DFT results

MgNiP₂O₇ in P1̄ / r²SCAN+U / m* of holes at 19° from the a-axis: 12 mₑ / hole effective mass along a direction 15° from [011̄]: 20 mₑ / hole effective mass along a direction 7° from [11̄1̄]: 47 mₑ
potassium lead terbium chloride KPbTbCl₆ in P3̄1c / r²SCAN+rVV10 / m_h* (ab plane): 12 mₑ / hole eff. mass (c direction): 14 mₑ
Ca₂MgTeO₆ in P2₁/c / r2SCAN meta-GGA / m* of holes at 11° from the a-axis: 4.3 mₑ / hole effective mass at 11 degrees from the direction perpendicular to the ab plane: 6.4 mₑ / m_h* (∥ b): 6.5 mₑ
lead uranium sulfide PbU₂S₅ in P2₁/c / r2SCAN meta-GGA / m* of holes at 2° from the a-axis: 1.6 mₑ / hole effective mass at 2 degrees from the direction perpendicular to the ab plane: 46 mₑ
C₂H₂Cu₃I₂N₃ in P2/c / r²SCAN+rVV10 / m_h* (∥ b): 0.48 mₑ / m* of holes at 2° from the a-axis: 40 mₑ
potassium thallium neptunium bromide K₂TlNpBr₆ in P2₁/c / r²SCAN+rVV10 / m* of holes at 2° from the a-axis: 10 mₑ / m_h* (∥ b): 16 mₑ
C23H28NO3P in P1 / r²SCAN+rVV10 / hole effective mass along a direction 2° from [011]: 7.3 mₑ / m_h* (2° from a*): 12 mₑ
C₁₇H₁₈O₃S in P1̄ / r²SCAN+rVV10 / hole effective mass along a direction 6° from [11̄1]: 24 mₑ
Na4Zr3S8 in R-3m / r2SCAN meta-GGA / m_h* (ab plane): 0.95 mₑ
cadmium hexacyanoosmate(II) in P3̄1m / r2SCAN meta-GGA / m_h* (ab plane): 1.6 mₑ / hole eff. mass (c direction): 1.1 mₑ
In3GaSb4 in I-42m / r²SCAN+rVV10 / m_h* (ab plane): 0.32 mₑ / hole eff. mass (c direction): 0.32 mₑ
strontium zinc iridium oxide SrZnIrO₅ in C2/c / r2SCAN meta-GGA / hole effective mass along a direction 2° from [101̄]: 3.0 mₑ / hole effective mass along a direction 4° from [101]: 3.3 mₑ / m_h* (∥ b): 5.8 mₑ
PbReO₄Cl in C2/m / r²SCAN+rVV10 / m_h* (14° from a*): 4.0 mₑ / m_h* (∥ b): 5.8 mₑ / hole mass 14° off the c-axis: 34 mₑ
bismuth vanadium tetraoxide in C2 / r2SCAN meta-GGA / m* of holes at 5° from the a-axis: 1.3 mₑ / m_h* (∥ b): 3.0 mₑ / hole effective mass at 5 degrees from the direction perpendicular to the ab plane: 16 mₑ
yttrium molybdate in Pba2 / r2SCAN meta-GGA / hole eff. mass (a direction): 36 mₑ
GdYCF₂ in P3m1 / r2SCAN meta-GGA / m_h* (ab plane): 2.2 mₑ / hole eff. mass (c direction): 19 mₑ
TlCoZrSe3 in P21/m / r²SCAN+rVV10 / m_h* (∥ b): 1.2 mₑ / hole effective mass at 15 degrees from the direction perpendicular to the ab plane: 6.6 mₑ / m* of holes at 15° from the a-axis: 16 mₑ
potassium silver copper chloride KAgCu₂Cl₄ in I222 / r²SCAN+rVV10 / m_h* (∥ b): 0.93 mₑ / hole eff. mass (a direction): 1.4 mₑ / hole eff. mass (c direction): 1.8 mₑ
thallium palladium fluoride TlPdF₆ in P1̄ / r2SCAN meta-GGA / hole effective mass at 23 degrees from the direction perpendicular to the ab plane: 11 mₑ / hole effective mass along a direction 10° from [11̄0]: 13 mₑ / hole effective mass along a direction 10° from [111]: 39 mₑ
FrInP₂S₇ in C2 / r²SCAN+rVV10 / m_h* (∥ b): 0.90 mₑ / m_h* (11° from a*): 2.1 mₑ / hole mass 11° off the c-axis: 5.4 mₑ
TlGaP₂S₇ in C2 / r2SCAN meta-GGA / m_h* (∥ b): 0.96 mₑ / hole effective mass at 6 degrees from the direction perpendicular to the ab plane: 1.8 mₑ / m* of holes at 6° from the a-axis: 3.0 mₑ
thallium mercury cadmium fluoride Tl₃HgCd₂F₉ in P3̄m1 / r2SCAN meta-GGA / m_h* (ab plane): 1.1 mₑ / hole eff. mass (c direction): 1.1 mₑ
Eu5Ru2O12 in C2/m / r2SCAN meta-GGA / hole eff. mass (c direction): 1.6 mₑ / m_h* (∥ b): 11 mₑ
RbCd₄AsP₂ in R3̄m / r²SCAN+rVV10 / m_h* (ab plane): 0.36 mₑ / hole eff. mass (c direction): 2.4 mₑ
KGeICl₂ in P2₁/m / r²SCAN+rVV10 / hole eff. mass (a direction): 0.24 mₑ / m_h* (∥ b): 8.1 mₑ / hole effective mass perpendicular to the ab plane: 9.4 mₑ
calcium rhodium nitride Ca₇RhN₆ in Ibam / r2SCAN meta-GGA / hole eff. mass (a direction): 1.5 mₑ / m_h* (∥ b): 12 mₑ
CdThTeO₆ in P3̄1c / r2SCAN meta-GGA / m_h* (ab plane): 3.2 mₑ / hole eff. mass (c direction): 2.6 mₑ
potassium scandium plutonium sulfide K₂ScPuS₄ in P2/m / r²SCAN+rVV10 / m* of holes at 2° from the a-axis: 11 mₑ / m_h* (∥ b): 29 mₑ
GaSbS₃ in P2₁/c / r²SCAN+rVV10 / hole effective mass along a direction 20° from [101]: 0.95 mₑ / m_h* (∥ b): 1.3 mₑ / hole effective mass along a direction 7° from [101̄]: 1.6 mₑ
strontium tin selenide Sr₃SnSe₄ in P4/mmm / r²SCAN+rVV10 / m_h* (ab plane): 0.11 mₑ / hole eff. mass (c direction): 28 mₑ
Ba3SrGe2 in Ibam / r2SCAN meta-GGA / hole eff. mass (a direction): 0.29 mₑ / hole eff. mass (c direction): 0.37 mₑ / m_h* (∥ b): 1.2 mₑ
C₂₄H₃₂Lu₂O₂₂ in P1̄ / r²SCAN+rVV10 / m* of holes at 5° from the a-axis: 3.0 mₑ / m_h* (∥ b): 24 mₑ